KGeF3 (space group P21/m) was studied in r²SCAN+rVV10, where its nearest neighbours (Ge–F) equals 1.84 Å and its nearest neighbours (K–F) equals 2.67 Å.

KV₃O₆(SeO₃)₂ (space group P6₃, No. 173) was studied in r2SCAN, where its mean electron mass equals 10.00 m_e.